Within PBEsol, the (1 0 0) surface of Ba2PbF6 [Immm] (film thickness 8.6 Å) is found to have a surface energy γ of 0.38 J m-2.
Within PET-OMat-S (machine-learned potential), Va_Ni[0] in Ti3Mo2Ni [P4/mmm] (24-atom supercell, referenced to the pure elements) is found to have an E_form of 2.14 eV.
Within HSE06, La2Y2Zn3Ga [R3m] is found to have an atomic volume of 25.2 Å^3/atom.
Within r2SCAN, Ni_Pd in Nb6VPd [I4/mmm] (1/4 substitution) is found to have a N(E) within ~0.4 eV of EF of 1.018 states/eV per atom.